{"formula": "Y2Cr2Co15", "sg": "R-3m, #166", "xc": "r²SCAN", "average QTAIM atomic volume of Y [Å³]": 14.0, "average QTAIM atomic volume of Cr [Å³]": 10.8, "average QTAIM atomic volume of Co [Å³]": 12.8}
{"formula": "NiCr2S4", "sg": "C2/m, #12", "xc": "r²SCAN", "bulk-to-shear modulus ratio": 1.49, "v_l [km/s]": 6.00, "transverse elastic wave velocity v_t [km/s]": 3.57, "mean acoustic wave velocity [km/s]": 3.95, "Debye temperature (Θ_D) [K]": 466, "κ_min [W m⁻¹ K⁻¹]": 1.1}
{"formula": "Pd8Cu2Sb", "sg": "C2/m", "xc": "r²SCAN", "Pd 4d orbital occupancy per atom": 9.4, "occupied Pd 4d band center relative to the Fermi level [eV]": -2.62, "Cu 3d orbital occupancy per atom": 9.8, "occupied Cu 3d band center relative to the Fermi level [eV]": -2.03, "Sb 5s orbital occupancy per atom": 1.5, "occupied Sb 5s band center relative to the Fermi level [eV]": -10.40}
{"formula": "MgZrRhAl", "sg": "F-43m, #216", "xc": "r²SCAN", "calculated direct band gap [eV]": 1.36}
{"formula": "EuAlF5", "sg": "Immm, #71", "xc": "r²SCAN", "shortest Al–F distance [Å]": 1.76, "shortest Eu–F distance [Å]": 2.38}
{"formula": "ZnC", "sg": "P-3m1, #164", "xc": "r²SCAN+rVV10", "V/N [A^3/atom]": 13}
{"formula": "Nb4MoMn5", "sg": "P4/mmm", "xc": "r²SCAN", "imaginary part of the interband dielectric function at 0.5 eV": 57, "imaginary part of the interband dielectric function at 0.75 eV": 37, "imaginary part of the interband dielectric function at 1 eV": 33, "imaginary part of the interband dielectric function at 1.25 eV": 35, "imaginary part of the interband dielectric function at 1.5 eV": 38, "imaginary part of the interband dielectric function at 2 eV": 33}
{"formula": "RuMo2Te4", "sg": "P1, #1", "xc": "r²SCAN+rVV10 shifted to the HSE06 gap", "refractive index at 589 nm at 23° to the c axis": 3.97, "refractive index at 589 nm in a direction 35° from the a axis": 4.07, "real part of the refractive index at 589 nm with the electric field 46° off the b axis": 4.36}